First-principles data

We ran PBEsol on SrZnWO5 (No. 15) and found that its atomic volume is 13.5 Å³/atom.

We ran LDA on Cd4SSe2Te (No. 38) and found that its ΔE_f is -0.50 eV atom⁻¹.